First-principles data

* Ga-site-doped GaAs (F-43m) with 6.9×10²⁰ Ti atoms per cm³ (3.12% of that sublattice), periodically repeated neutral impurity with -42m point symmetry, at the pure host's r2SCAN lattice constants, SOC not included: LAK on r2SCAN geometries (remark: not checked against measurements; another form is close in energy, and other methods may prefer it) computed average energy of the spin-majority Ti d gap state, referenced to the valence-band maximum 0.48 eV, computed bottom of the majority-spin Ti d level in the gap, above the valence band edge 0.43 eV, computed top of the majority-spin Ti d impurity band in the band gap, measured from the valence band maximum 0.51 eV, filling of the majority-spin titanium d level in the gap 100 %, Ti site-projected fraction of the majority-channel Ti d-like gap level 80 %